{"formula": "the reaction Ru(PhEt)(chd)* → Ru(cyclo[CH2CHCHCHCHCH])(PhEt)* + H* on Ru(0001)", "case": "PhEt: ethylbenzene, chd: 1,3-cyclohexadiene", "xc": "r²SCAN+rVV10//rev-vdW-DF2", "remark": "this method puts whole depositions too far uphill", "reaction energy at infinite separation of the adsorbed species [eV]": -2.50}